First-principles data

amorphous As26Se69S5 | r²SCAN+rVV10 (remark: a learned potential made the glass) | harmonic vibrational heat capacity per unit mass at 500 K: 0.324 J g⁻¹ K⁻¹ | harmonic vibrational heat capacity per unit mass at 600 K: 0.326 J g⁻¹ K⁻¹
amorphous Al33Si31Hf24Mg12 oxide | r²SCAN+rVV10 (remark: a learned potential made the glass) | harmonic vibrational heat capacity per unit mass at 500 K: 0.621 J g⁻¹ K⁻¹ | harmonic vibrational heat capacity per unit mass at 600 K: 0.653 J g⁻¹ K⁻¹